DFT results

With r2SCAN+rVV10, we obtain for the etch step (*Si)3Si(CH3) + HBr(g) → (*Si)2SiBr(CH3) + *SiH (HBr breaking the Si-Si back bond) on silicon (111) with a full monolayer of CH3, one on each top-layer atom (periodic slab with a lateral area of 1.15 nm²) a bond length d_Si–Br in the product for the bond formed in the reaction of 2.30 angstrom and a bond length d_Si–H in the product for the bond formed in the reaction of 1.49 angstrom.